{"compound": "amorphous AlF3", "system": "reaction Al* + 3 F* + HNMe2(g) → Al vacancy + AlF2(NMe2)(g) + HF(g) at a top Al atom (originally bonded to 5 F), 1.39 nm² cell", "method": "RPBE//r2SCAN+rVV10", "remark": "r2SCAN+rVV10 missed its lab check on which materials etch; one site of one small amorphous model", "overall energy of reaction per atom etched [eV]": 3.35}
{"compound": "fluorinated β-Ga2O3(010), with 11.6 F per nm²", "system": "reaction Ga* + 3 F* + 3 Sn(acac)2(g) → Ga vacancy + Ga(acac)3(g) + 3 SnF(acac)(g) at a top Ga atom (originally bonded to 3 F and 2 O), 1.37 nm² cell", "method": "ωB97M-V//r2SCAN+rVV10", "remark": "r2SCAN+rVV10 missed its lab check on which materials etch; the surface is metastable, as it has a lower form", "overall energy of reaction per atom etched [eV]": 3.09}
{"compound": "amorphous Al2O3 (7.2 F nm⁻²)", "system": "reaction Al* + 3 F* + 2 HI(g) → Al vacancy + AlFI2(g) + 2 HF(g) at a top Al atom (originally bonded to 2 O and 2 F), A = 1.11 nm² per surface cell", "method": "HSE06-D3(BJ)//r2SCAN+rVV10", "remark": "r2SCAN+rVV10 missed its lab check on which materials etch; one patch of a glass that a learned potential made; the surface is metastable, as it has a lower form", "overall energy of reaction per atom etched [eV]": 3.62}
{"compound": "bulk ZnO crystal", "space_group": "P63mc", "system": "etch reaction ZnO(s) + 2 HCl(g) + 2 NH3(g) → ZnCl2(NH3)2(g) + H2O(g)", "method": "HSE06-D3(BJ)//r2SCAN+rVV10", "remark": "only r2SCAN+rVV10 has a lab check's verdict", "overall energy of reaction per atom etched [eV]": -1.78}
{"compound": "β-ZrF4(100) with one added ZrF4 unit", "system": "reaction Zr* + 4 F* + Zn(C2H5)2(g) → ZrF3(C2H5)(g) + ZnF(C2H5)(g) at the added Zr atom (originally bonded to 6 F), 1.54 nm² cell", "method": "r2SCAN+rVV10", "remark": "this method missed its lab check on which materials etch", "overall energy of reaction per atom etched [eV]": 3.15}
{"compound": "SnF4(001)", "system": "reaction Sn* + 4 F* + 3 SiCl4(g) → Sn vacancy + SnFCl3(g) + 3 SiFCl3(g) at a top Sn atom (originally bonded to 6 F), A = 1.65 nm² per surface cell", "method": "RPBE//r2SCAN+rVV10", "remark": "r2SCAN+rVV10 missed its lab check on which materials etch", "overall energy of reaction per atom etched [eV]": -0.98}
{"compound": "bulk TiO2 crystal", "space_group": "P42/mnm", "system": "etch reaction TiO2(s) + 4 HCOOH(g) → Ti(HCOO)4(g) + 2 H2O(g)", "method": "HSE06-D3(BJ)//r2SCAN+rVV10", "remark": "only r2SCAN+rVV10 has a lab check's verdict", "overall energy of reaction per atom etched [eV]": 1.34}
{"compound": "amorphous HfO2 (6.7 F nm⁻²)", "system": "reaction Hf* + 4 F* + 4 Al(CH3)3(g) → Hf vacancy + Hf(CH3)4(g) + 4 AlF(CH3)2(g) at a top Hf atom (originally bonded to 5 F and 1 O), A = 1.19 nm² per surface cell", "method": "ωB97M-V//r2SCAN+rVV10", "remark": "r2SCAN+rVV10 missed its lab check on which materials etch; one patch of a glass that a learned potential made; the surface is metastable, as it has a lower form", "overall energy of reaction per atom etched [eV]": 5.61}
{"compound": "NiCl2(10-14)", "system": "reaction Ni* + 2 Cl* + Hhfac(g) → Ni vacancy + NiCl(hfac)(g) + HCl(g) at a top Ni atom (originally bonded to 5 Cl), A = 1.44 nm² per surface cell", "method": "r2SCAN+rVV10", "remark": "this method missed its lab check on which materials etch", "overall energy of reaction per atom etched [eV]": 3.13}
{"compound": "MgCl2(10-14)", "system": "reaction Mg* + 2 Cl* + HCOOH(g) → Mg vacancy + MgCl(HCOO)(g) + HCl(g) at a top Mg atom (originally bonded to 5 Cl), 1.56 nm² cell", "method": "r2SCAN+rVV10", "remark": "this method missed its lab check on which materials etch", "overall energy of reaction per atom etched [eV]": 3.15}
{"compound": "β-ZrF4(100)", "system": "reaction Zr* + 4 F* + 3 Al(CH3)3(g) → Zr vacancy + ZrF(CH3)3(g) + 3 AlF(CH3)2(g) at a top Zr atom (originally bonded to 6 F), 1.54 nm² cell", "method": "ωB97M-V//r2SCAN+rVV10", "remark": "r2SCAN+rVV10 missed its lab check on which materials etch", "overall energy of reaction per atom etched [eV]": 4.43}
{"compound": "bulk ZnF2", "space_group": "P42/mnm", "system": "etch reaction ZnF2(s) + 2 C2H6(g) → Zn(C2H5)2(g) + 2 HF(g)", "method": "r2SCAN+rVV10", "overall energy of reaction per atom etched [eV]": 4.88}
{"compound": "MgF2(110)", "system": "reaction Mg* + 2 F* + 2 NH3(g) → Mg vacancy + MgF2(NH3)2(g) at a top Mg atom (originally bonded to 5 F), A = 1.58 nm² per surface cell", "method": "ωB97M-V//r2SCAN+rVV10", "remark": "not checked against measurements", "overall energy of reaction per atom etched [eV]": 3.75}
{"compound": "bulk LiF", "space_group": "Fm-3m", "system": "etch reaction LiF(s) + CO(g) → LiF(CO)(g)", "method": "HSE06-D3(BJ)//r2SCAN+rVV10", "remark": "only r2SCAN+rVV10 has a lab check's verdict", "overall energy of reaction per atom etched [eV]": 2.78}
{"compound": "YF3(010)", "system": "reaction Y* + 3 F* + SiCl4(g) → Y vacancy + YF2Cl(g) + SiFCl3(g) at a top Y atom (originally bonded to 8 F), A = 1.66 nm² per surface cell", "method": "rev-vdW-DF2//r2SCAN+rVV10", "remark": "r2SCAN+rVV10 missed its lab check on which materials etch", "overall energy of reaction per atom etched [eV]": 5.19}
{"compound": "fluorinated m-HfO2(-111) with 18.3 F/nm²", "system": "reaction Hf* + 4 F* + 3 SiCl4(g) → Hf vacancy + HfFCl3(g) + 3 SiFCl3(g) at a top Hf atom (originally bonded to already come out onto the surface, 6.3 Å from its site, and has 6 F), for a reconstructed variant of the surface, lateral cell area 1.31 nm²", "method": "HSE06-D3(BJ)//r2SCAN+rVV10", "remark": "r2SCAN+rVV10 missed its lab check on which materials etch; the surface has many rebuilt forms, and lower ones may exist; the surface is metastable, as it has a lower form", "overall energy of reaction per atom etched [eV]": 1.71}